Computed values

Within PBEsol, CuCd2InSe4 (space group Cm) (+1% biaxial strain in the (010) plane) is found to have a minimum optical phonon frequency ω_min at the Γ point (imaginary modes negative) of 36.45 cm⁻¹.

KLu2NbO6 (space group R3) was studied in HSE06, where its minimum optical phonon frequency ω_min at the Γ point (imaginary modes negative) equals 96.90 cm⁻¹.